α-cristobalite SiO2(101) with 4.9 F per nm², etch step (*O)3SiF + CF3(g) → (*O)2SiF(CF3) + *O• (CF3• breaking the Si-O back bond, from the Si side), 1.63 nm² cell | HSE06-D3(BJ)//r2SCAN+rVV10 (remark: this method missed its lab check on barriers; a lower path may exist; semilocal DFT tends to lower or remove radicals' barriers) | activation barrier (from the adsorbed state) 2.74 eV | transition-state energy (relative to the separated reactants) 2.61 eV | reverse barrier 0.27 eV | overall barrier (largest rise from any state to a later one) 2.74 eV